Calculated properties

At the PBEsol with spin–orbit coupling + Landauer transport level, the interface between hcp Os(0001) and bcc Mo(110) (lower crystal first, 15:14 ratio of surface cells, max. strain 0.7%, 11° between close-packed directions of adjacent crystals) (remark: the same calculation in r2SCAN missed its lab check; an idealized interface) shows a specific resistance (resistance × area) of 0.940 fΩ m², an electron reflection coefficient R (mean), bottom Os side incidence of 57.8 %, an average electron reflection coefficient, incident from the top Mo of 51.2 % and a Landauer conductance per unit cross-sectional area of 0.5797 ×10¹⁵ S/m².